Simulation summary

compound, symmetry, case, theory, result
InNi2Sb, "P21, no. 4", pressure: 16 GPa, PBE, longest In–X distance (X = first-shell neighbor) 3.117 Å; relative change in volume ΔV/V0 -11.46 %
Al4GaInN6, "Cm, no. 8", -2% (010) biaxial strain, PBE, longest In–X distance (X = first-shell neighbor) 2.137 Å; εzz (z normal to the (010) plane) 1.417 %